First-principles data

According to r²SCAN, the (100) face of Y2PdGe2 (P4/mbm) (10.1 Å thick) has a nearest-neighbor distance averaged over all atoms of 2.757 Å, a slab thickness between the outermost nuclei of 9.161 Å and a min. internuclear distance of 2.608 Å.
According to r²SCAN, the (010) face of Sr2Bi2O2Te3 (C2/m) (8.5 Å thick) has a nearest-neighbor distance averaged over all atoms of 2.438 Å, a slab thickness between the outermost nuclei of 6.512 Å and a min. internuclear distance of 2.062 Å.